| formula | space group | experimental value | functional | calculated smallest direct gap [eV] | D_calc [g/cm3] | signed distance to the hull of all other phases (positive above) [meV atom⁻¹] |
|---|---|---|---|---|---|---|
| YBr3 | R-3 | density 3.95 g/cm³ (FeCl3 type) | HSE06+D3 | 5.16 | 4.13 | 11 |